Formula	Space group	Functional	Result
Tb₆FeSb₂	P6̄2m	r²SCAN+rVV10	electrons per atom (filled shells, Sb 5p) 3.8; band centre from the Fermi level (filled shells, Sb 5p) -3.06 eV
K₃VO₃Se	P2₁/m	r²SCAN	distance to the next valence band 0.00 eV
YPt₂GaSi	P4/nmm	r²SCAN	elastic constant (C11) 213 GPa; elastic constant (C12) 97.3 GPa; elastic constant (C13) 140 GPa; elastic constant (C33) 218 GPa; elastic constant (C44) 60.8 GPa; elastic constant (C66) 10.2 GPa
CaInSn₂Te₄	P2/m	r²SCAN+rVV10	elastic constant (C46) 12.1 GPa
La₅Ru₃Ga₂	I2₁3	r²SCAN	volume 24.3 Å³/atom
La₃Ru₂Zn	P4/mmm	r²SCAN	absorption of a small sphere in water (400 to 700 nm) 13 μm²/μm³; absorption of a small sphere in water (700 to 1350 nm) 4.7 μm²/μm³
YSbO₄	P1̄	r²SCAN shifted to the HSE06 gap	refractive index at long wavelengths 1.94; electronic permittivity 3.75; refractive index at 589 nm 1.97; birefringence at long wavelengths 0.042; birefringence at 589 nm 0.043; Abbe number 41
La₂ScRh₃Sb₄	P4̄m2	r²SCAN	interband ε2 (3 eV) 12; interband ε2 (5 eV) 8.1
Fr₂Li₃Br₅	C2/m	r²SCAN + spin-orbit coupling	valence spin splitting 0.00 meV; valence spin splitting coefficient α 0.00 eV Å; conduction spin splitting 0.00 meV; conduction spin splitting coefficient α 0.00 eV Å
MgH₂Se₂O₈	P2₁/c	r²SCAN	elastic constant (C44) 23.1 GPa; elastic constant (C55) 18.9 GPa; elastic constant (C66) 30.7 GPa; elastic constant (C15) 1.2 GPa; elastic constant (C25) 3.4 GPa; elastic constant (C35) -2.5 GPa
Tl₂HgVCl₆	I4/m	r²SCAN+U+rVV10	energy of formation -1.17 eV/atom
CrRh6In5	Cmmm	r²SCAN	largest spin moment within a sphere 3.41 μB